With PET-MAD-S 1.6 (machine-learned potential), we obtain for CsNbCl$_6$ (space group R$\bar{3}$m) an elastic constant C$_{11}$ of 16.68 GPa, an elastic constant C$_{12}$ of 9.24 GPa, an elastic constant C$_{13}$ of 5.06 GPa, an elastic constant C$_{33}$ of 24.88 GPa and an elastic constant C$_{44}$ of -0.80 GPa.
With CHGNet 0.3.0 (machine-learned potential), we obtain for CuB2SiO6 (space group R-3) an elastic constant C$_{11}$ of 302.5 GPa, an elastic constant C$_{12}$ of 132.3 GPa, an elastic constant C$_{13}$ of 48.44 GPa, an elastic constant C$_{33}$ of 171.9 GPa and an elastic constant C$_{44}$ of 5.27 GPa.